According to r2SCAN+rVV10, KNaPb2As2 in P3m1 has a formation energy per atom of -0.41 eV/atom.
According to r2SCAN+rVV10, C10H15N9Zn in P-1 has a formation energy per atom of 0.02 eV/atom.
At the DFT-r2SCAN level, Mn2Pd3Pt3 in Pmmm shows a formation energy per atom of -0.44 eV/atom.
According to DFT-r2SCAN, CsAg(BF4)2 in R-3 has a formation energy per atom of -2.87 eV/atom.
At the DFT-r2SCAN level, Ba2AuSn2 in C2/m shows a formation energy per atom of -0.79 eV/atom.
At the DFT-r2SCAN level, TiNbPt6 in P4/mmm shows a formation energy per atom of -0.74 eV/atom.
At the r2SCAN+U level, K8Li3Cr4O16 in P1 shows a formation energy per atom of -2.04 eV/atom.
According to DFT-r2SCAN, Ti2TaNi2Al5 in P4/mbm has a formation energy per atom of -0.46 eV/atom.